First-principles data

MoSb2O6 [Fmm2] by r2SCAN+rVV10 => net spin moment 0.00 μ_B/atom